Computed values

MnNi$_4$O$_6$ in C2/m, monoclinic / r²SCAN+U / magnetic moment per atom 0.0 μB/atom